First-principles data

Calculations on a surface Si atom (bonded to O and 2 Si, and to O of the adsorbate; 1.4 Å below the adsorbate-free surface's top heavy atom) beside reacted butanal (inserted into a surface Si-Si bond) on OH/H-terminated Si(100)-(2×1) (one of each per dimer, all OH on the same side of the dimer row) (coverage 0.85 × 10¹⁴ cm⁻²) with r²SCAN ΔSCF on r²SCAN+rVV10 geometries (remark: other products may be lower) yield a Si 2p3/2 core-level binding energy (CLBE, from the surface's pre-adsorption vacuum level, aligned to one measured peak) of 105.19 eV, an E_B(Si 2p3/2) − E_B(substrate Si 2p3/2) of 1.62 eV, an initial-state Si 2p3/2 chemical shift referenced to the substrate signal of 0.86 eV and a final-state (screening) contribution to the Si 2p3/2 binding energy shift from the substrate line of 0.76 eV.